Calculated properties

crystal & symmetry & case & theory & remark & result \\
\hline
SiGe2C & P-4m2 & +1% uniaxial strain along [100] & DFT (PBEsol) & - & D(E) averaged from about 0.2 eV below to about 0.2 eV above E_F 0.072 states/eV per atom; E_strained − E_unstrained 0.821 meV atom⁻¹; uniaxial stress σ (positive in tension) 1.702 GPa \\
Ru2Cu intermetallic & Fm-3m & - & MS2 & - & D(E) averaged from about 0.2 eV below to about 0.2 eV above E_F 1.409 states/eV per atom; average Fermi velocity 3.540 10⁵ m/s \\
Mg4GaSb & R-3m & - & LDA (VWN) & - & D(E) averaged from about 0.2 eV below to about 0.2 eV above E_F 0.190 states/eV per atom \\
Cu2ZnSnS4 (copper zinc tin sulfide) & P4mm & - & rev-vdW-DF2 & doubtful: the k-mesh, or the interpolation on it, may be too coarse & D(E) averaged from about 0.2 eV below to about 0.2 eV above E_F 0.335 states/eV per atom \\
ScCu2 intermetallic & I4/mmm & - & DFT (PBE) & - & D(E) averaged from about 0.2 eV below to about 0.2 eV above E_F 0.396 states/eV per atom; average Fermi velocity 4.964 10⁵ m/s \\
Pt3Cd3Ge2 (platinum cadmium germanide) & Pmm2 & - & DFT-LDA & - & D(E) averaged from about 0.2 eV below to about 0.2 eV above E_F 0.347 states/eV per atom \\
CoCuSi2 & Pmc21 & +0.75% biaxial strain in the (001) plane & DFT (PBEsol) & - & D(E) averaged from about 0.2 eV below to about 0.2 eV above E_F 0.311 states/eV per atom; half-trace of the in-plane stress tensor (compression negative) 1.765 GPa \\
Ba2NbPbO6 (barium niobium lead oxide) & P4/mmm & - & DFT (PBEsol) & - & D(E) averaged from about 0.2 eV below to about 0.2 eV above E_F 0.083 states/eV per atom \\
WRu2Al & Fm-3m & - & DFT (PBE) & - & D(E) averaged from about 0.2 eV below to about 0.2 eV above E_F 1.020 states/eV per atom; average Fermi velocity 2.470 10⁵ m/s \\
Ag2NiSn & Fm-3m & - & DFT (PBEsol) & - & D(E) averaged from about 0.2 eV below to about 0.2 eV above E_F 0.550 states/eV per atom; average Fermi velocity 5.888 10⁵ m/s \\
Bi2SbSe3 & P-3m1 & - & r2SCAN meta-GGA & - & D(E) averaged from about 0.2 eV below to about 0.2 eV above E_F 0.550 states/eV per atom \\
MoRuSi (molybdenum ruthenium silicide) & P-62m & - & DFT (PBEsol) & doubtful: the average over energy may be far from the value at the Fermi level itself, and can even change the other way & D(E) averaged from about 0.2 eV below to about 0.2 eV above E_F 1.024 states/eV per atom \\